DFT results

Crystal	System	Theory	Remark	Activation energy from the adsorbed reactant [eV]	Transition-state destabilisation relative to the clean surface, both energies referenced to the gas (positive = less stable) [eV]
reaction Ru(C6H6)(tmm)* → Ru(CH2C(CH)CH2)(C6H6)* + H* on Ru(0001) precovered with 10.1 O per nm²	1.59 nm² cell, tmm: trimethylenemethane	rev-vdW-DF2	this method missed its lab check on clean surfaces' barriers	1.09	1.15